Calculated properties

When orthorhombic F3P (Pnma) is calculated with the Bethe-Salpeter equation for an X-ray absorption spectrum (on r²SCAN's bands), the BSE absorption cross-section at the first P K-edge peak is 1.28 Mb. When triclinic F7PSi (P1) is calculated with the Bethe-Salpeter equation for an X-ray absorption spectrum (on r²SCAN's bands), the BSE absorption cross-section at the first P K-edge peak is 1.26 Mb. We ran the Bethe-Salpeter equation for an X-ray absorption spectrum (on r²SCAN's bands) on cubic ordered InAs0.25P0.75 (P-43m) and found that its BSE absorption cross-section at the first P K-edge peak is 0.39 Mb. When orthorhombic F4HP (Fmm2) is calculated with the Bethe-Salpeter equation for an X-ray absorption spectrum (on r²SCAN's bands), the BSE absorption cross-section at the first P K-edge peak is 0.58 Mb.